Simulation summary

According to LAK on r²SCAN geometries, an H atom (neighbours Ga at 1.59 Å (which has 3 O), Zn at 1.89 Å (3 O); nearest O at 2.68 and 2.70 Å) at an O vacancy holding two H (charge 0; as two H on metals; the missing O was bonded to 2 Ga and 2 Zn; nearest metals Ga at 1.8 Å, Zn at 2.1 Å, Ga at 2.7 Å, Zn at 2.7 Å and Zn at 3.6 Å) in amorphous InGaZnO4 of low density (5.24 g/cm³) (remark: such values missed their lab check, which had only other elements; a learned potential made the glass; includes a lasting rearrangement of the glass) has a C_Q(²H) of 0.075 MHz and an electric field gradient asymmetry parameter of 0.24.